DFT results

Q: What does r2SCAN+rVV10 give for an MFM capacitor at V = 0 (film: Pca21 Hf₀.₅Zr₀.₅O₂ (001), both electrodes: TiN (111) with Ti termination) (8 cation planes thick, ordered alloy, rock-salt TiN strained to fit the film, abrupt single-domain model, polarization counted from cubic fluorite, polarized from bottom to top, with one added O atom between cation planes 3 and 4 from the bottom, one per 79 Å², neutral cell, planes counted from the interface that the polarization points away from) (remark: not checked against measurements; the film became distorted at an interface)?
A: The mean cation Bader charge in cation plane 7 is 2.55 e and the mean cation Bader charge in cation plane 8 is 2.01 e.

Q: What does DD-r2SCAN give for a F–Al defect pair (F_{O}–Al_{Sc}) in C-type Sc₂O₃ (in its lowest form at each charge) (remark: not checked against measurements)?
A: The relaxation volume (charge 0) is -5.8 Å³.

Task: estimate the r2SCAN ΔSCF on HSE06 geometries result for a Si atom (bonded to 3 O at 1.61 to 1.62 Å and 1 N at 1.73 Å; 2.1 Å from the defect's centre; 1.7 Å into the amorphous SiO2 from the interface) at an N dangling bond (backed by two Si) with added F (charge 0; 2.1 Å into the amorphous SiO2 from the interface) in a stack of nitrided SiO2 on Si(001) (remark: atoms' shifts narrowly missed their lab check; one small model of the interface; the frozen core made Si's shifts 12% too large in test molecules).
Answer: core-level Si 2p binding-energy shift (relative to the same atom without the defect) 0.20 eV

Task: estimate the LAK on r2SCAN geometries result for a Zn atom (bonded to 4 O at 1.94 to 2.01 Å) in amorphous In-Ga-Zn oxide (In:Ga:Zn = 1:4:1) (defect-free, quenched sample 8) (remark: such values missed their lab check; a learned potential made the glass).
Answer: quadrupole coupling C_Q of ⁶⁷Zn 14.8 MHz

Q: What does hybrid DFT (HSE06) give for Ti on Zn's site in MgZn7Se8 (F-43m) (an ordered alloy, on the 4b site with 4 Se neighbours at a mean 2.47 Å) (remark: this method missed its lab check on levels)?
A: The zero phonon line (hole capture at charge 0) is 1.42 eV, the relaxation energy (hole capture at charge 0) is 0.31 eV, the mean phonon energy (hole capture at charge 0) is 25 meV, the lower bound on the Huang Rhys factor (hole capture at charge 0) is 12.5, the classical barrier to nonradiative capture (hole capture at charge 0) is 0.98 eV and the emission peak if radiative (hole capture at charge 0) is 1.11 eV.

Task: estimate the LAK on r2SCAN geometries result for an In atom (bonded to 5 O at 2.09 to 2.20 Å) in amorphous In-Ga oxide (In:Ga = 1:5) (defect-free, quenched sample 8) (remark: such values missed their lab check, which had only other elements; a learned potential made the glass; the sign means little, as η is near 1).
Answer: quadrupole coupling C_Q of ¹¹⁵In 242 MHz

Task: estimate the DD-r2SCAN result for a Sr atom occupying a Ga lattice site (Sr_{Ga}) in β-Ga₂O₃ (C2/m) (on the Ga site with 6 O neighbours at a mean 2.00 Å, net spin 2 μB at charge +1 and 1 μB at charge 0, in a metastable form at charge 0) (remark: the same atoms are lower as another defect; such values missed their lab check).
Answer: emission width at 0 K (electron capture at charge +1) 0.58 eV

Task: estimate the HSE06 on r2SCAN geometries result for an In atom (neighbours O at 2.09, 2.18, 2.27, 2.28 and 2.38 Å; H at 1.79 Å; nearest metal Zn at 2.95 Å; 1.79 Å from the defect) at an O vacancy with one H 3.0 Å away (charge -1; as H on metal; the missing O was bonded to 1 Ga and 2 Zn; the metals nearest to the vacant site are Ga at 1.6 Å, Zn at 1.7 Å, Zn at 2.0 Å, Zn at 3.0 Å and Zn at 3.2 Å) in amorphous 5:1:3 indium-gallium-zinc oxide (remark: such values missed their lab check, which had only other elements; a learned potential made the glass; it may ionize in a larger cell; metals trap two of the electrons, and in HSE06 such forms are almost never as stable as charge +1).
Answer: quadrupole coupling C_Q of ¹¹⁵In -354 MHz and field-gradient asymmetry η 0.61